* iron(III) oxyfluoride (FeOF) (Pmn2_1): a study of an altermagnet's splitting in HSE06 (with r2SCAN+rVV10's k-mesh correction) (remark: from a coarse k-mesh) average altermagnetic spin splitting (HSE06) 0.084 eV
* CuWO3F2 (P2_1/m): a test of r2SCAN's magnetic order (no splitting calculated) average altermagnetic spin splitting (HSE06) 0.000 eV
* K2CrO3 (Cmc2_1): a test of r2SCAN's magnetic order (no splitting calculated) average altermagnetic spin splitting (HSE06) 0.000 eV
* MgMnO2 (C2/c): a study of an altermagnet's splitting in HSE06 (with PBE+U's k-mesh correction) average altermagnetic spin splitting (HSE06) 0.052 eV
* MoPO4 (Cmcm): a test of r2SCAN+U's magnetic order (no splitting calculated) average altermagnetic spin splitting (HSE06) 0.000 eV
* CaGeOsO5 (C2/c): a test of r2SCAN's magnetic order (no splitting calculated) average altermagnetic spin splitting (HSE06) 0.000 eV
* Mn2PtO6 (P42/mnm): a test of r2SCAN+U's magnetic order (no splitting calculated) average altermagnetic spin splitting (HSE06) 0.000 eV
* CoBrCl (Cc): a study of an altermagnet's splitting in HSE06 (with r2SCAN's k-mesh correction) (remark: from a coarse k-mesh) average altermagnetic spin splitting (HSE06) 0.052 eV